Calculations on the aqueous cleavage of the Si-O bond of Si(C2H5)(OH)2-OSiH3 (a cluster model of a low-k film or a silane's monolayer) by HF2⁻ (associative pathway, 3 additional explicit waters, etchant concentration 1 mol/L) with ωB97M-V/C-PCM//B3LYP-D4 (remark: this method missed its lab check; the change with temperature is unreliable; a lower path may exist) yield a base-10 logarithm of the per-bond Eyring rate in s⁻¹ at 80 °C and an etchant concentration of 1 mol L⁻¹ of 1.7.
Calculations on a free-standing (100) slab of antipolar orthorhombic (Pbca) ZrO2 with 6 cation layers (indexing cell: 10.1 × 5.3 × 5.1 Å, in-plane lattice: relaxed, reference area: as cut, surfaces: bare) with r²SCAN+rVV10 (remark: not checked against measurements) yield an average cation Bader charge in cation layer 1 from the surface (averaged over both surfaces) of 2.59 e, an average cation Bader charge in cation layer 2 from the surface (averaged over both surfaces) of 2.67 e and an average cation Bader charge in cation layer 3 from the surface (averaged over both surfaces) of 2.68 e.
Calculations on the reaction MoH2* → MoH* + H* on Mo/N-terminated β-Mo2N(001) with r²SCAN+rVV10//rev-vdW-DF2 (remark: this method puts whole depositions too far uphill) yield a ΔrE for separately adsorbed species of 0.62 eV.
Calculations on one added water molecule (whole or as two hydroxyls) in amorphous In-Ga oxide (In:Ga = 1:2) (at a site beside a void where it rests at charge 0 as two hydroxyls, with O bonded to Ga at 1.85 Å, Ga at 2.02 Å, and O bonded to Ga at 1.84 Å, Ga at 1.87 Å) with r²SCAN (remark: a learned potential made the glass; not checked against measurements, and a related check on crystals missed; one site in one model) yield a reaction energy for dissociation of the molecule into two hydroxyls of -1.35 eV.
Calculations on the surface reaction Al(CH3)BrCl_ads → AlBrCl_ads + CH3_ads on Al3Ta(110), Al termination with harmonic transition-state theory on rev-vdW-DF2 (remark: this method missed its lab check on barriers; the saddle has no imaginary mode on a rigid slab) yield a decadic logarithm of the forward rate coefficient in s⁻¹ at 200 °C of 4.2, a decadic logarithm of the forward rate coefficient in s⁻¹ at 300 °C of 5.6, a decadic logarithm of the forward rate coefficient in s⁻¹ at 400 °C of 6.6, a lg(k_rev/s⁻¹) at 300 °C, site-normalised, unit coverages of 10.2 and a log10 of the probability of reaction per surface impingement from the gas at 300 °C of 0.0.
With PBEsol on r²SCAN geometries, we obtain for one extra Ru atom in 7% F fluorosilicate glass (SiOF) (defect charge -1, EF at mid-gap, mean over cells (lowest-energy site in each)) (remark: not checked against measurements; the glass is a bond-switching model) an incorporation energy with respect to bulk Ru of 6.80 eV and a solution energy relative to a free Ru atom of -0.97 eV.
Calculations on CCHCHCO(ads) → CCHCHC(ads) + O(ads) on the Rh(111) surface with rev-vdW-DF2 (remark: this method missed its lab check) yield an activation energy (Ea) relative to the adsorbed reactant state of 1.73 eV.
Calculations on O at the coincidence interface of Rh(111) with O-terminated α-quartz SiO2(0001) (one solute atom per 0.81 nm², matched at 13:4 surface cells, rotated by 13.9°, SiO2 strained by -1.5% and -1.5%) with GGA-PBEsol (remark: the same calculation in r2SCAN missed its lab check; an idealized interface, with no sites tried inside the SiO2; the fracture surfaces are metastable; the bare oxygen-rich face may have a lower form) yield a change in Griffith work of interfacial separation per solute atom (Rice-Wang, negative if embrittling), solute on the rhodium fracture surface of -1.24 eV.
With r²SCAN+rVV10//rev-vdW-DF2, we obtain for the reaction MoF2* → MoF* + F* on Mo(110) precovered with 6.2 O per nm² (1.12 nm² cell) (remark: this method puts whole depositions too far uphill; the layer rearranges into a higher form than its reference, and a lower one may exist) a ΔrE for separately adsorbed species of -0.02 eV.
Calculations on the gas-phase addition reaction of VOCl3 with BH3 giving VH(BH2O)Cl3 with ωB97X-D3(BJ) yield a B···H distance for the cleaved bond in the product of 3.84 angstrom, a MBO(B···H) for the cleaved bond in the product of 0.00, a r_V–H (new bond, product geometry) of 1.54 angstrom, a V–H Mayer bond order in the product (new bond) of 0.87, a r_B–O (new bond, product geometry) of 1.36 angstrom and a B–O Mayer bond order in the product (new bond) of 1.10.
Calculations on the surface reaction CHCC(ads) → CH(ads) + C2(ads) on RhAl(110) with non-spin-polarized r²SCAN+rVV10//rev-vdW-DF2 in VASP (remark: the same calculation in rev-vdW-DF2 missed its lab check; these minima needn't be the lowest) yield a ΔE‡_fwd relative to the local minimum adjoining the TS on the reactant side of 1.184 eV and a reverse barrier from the local minimum just after the transition state of 0.623 eV.
Calculations on an unsupported 8-cation-layer slab model of the (01-12) surface of α-Ga2O3 (corundum, R-3c) (indexed with a = 5.0 Å, b = 5.0 Å, c = 13.4 Å, coverage of 1 H2O per 27 Å² on each surface) with r²SCAN+rVV10 (remark: not checked against measurements) yield an average bond length of 3-fold coordinated surface O of 1.95 angstrom, an average q_Bader of surface O bound to 3 cations of -1.28 e, an average bond length of 4-fold coordinated surface O of 2.01 angstrom, an average q_Bader of surface O bound to 4 cations of -1.30 e, a mean d(M–OH) for surface OH bonded to 1 cation of 1.86 angstrom and a mean Bader charge of surface μ_1-OH of -0.67 e.